Computed values

We ran DFT-r2SCAN on magnesium telluride (MgTe) (P4_2/mnm, no. 136) (remark: without LO-TO splitting) and found that its top zone-centre optical mode is 277 cm-1.
When Zn2ScGa3O8 (R-3m, no. 166) is calculated with DFT-HSE06 (remark: without LO-TO splitting), the top zone-centre optical mode is 695 cm-1.
When CaRu2O6 (P-31m, no. 162) is calculated with SevenNet-l3i5 (machine-learned potential) (remark: without LO-TO splitting), the top zone-centre optical mode is 548 cm-1.
When MgCd4ZnTe6 (P3m1, no. 156) is calculated with PET-MAD-S 1.6 (machine-learned potential) (remark: without LO-TO splitting), the top zone-centre optical mode is 276 cm-1.